Simulation summary

r2SCAN+D4 gives a ZnCaSrAs2(010) slab [Cmc21] (t_film = 8.2 Å) a surface formation energy of 0.91 J/m².

r²SCAN predicts that the (001) surface of HgPb2Br4 [C2/m] (14.4 Å film) has a mean distance to the closest neighbouring atom of 2.978 Å, a slab thickness between the outermost nuclei of 13.64 Å and a minimum nearest-neighbour distance of 2.923 Å.

GGA-PBEsol predicts that a neutral vacant chlorine site (Va_{Cl}) in InK3Cl6 [R-3] (cell size N_atoms = 30) has a net magnetic moment of the simulation cell (spin only) of 1 μB and a largest on-site spin moment of 0.285 μB.

r²SCAN gives a neutral vacant oxygen site (Va_{O}) (site 2 of 4) in Al2TiLa3O9 [Cmmm] (cell size N_atoms = 30) an average displacement of first-nearest-neighbor atoms away from the defect site of -0.067 Å and a maximum change in position of a host atom of 0.202 Å.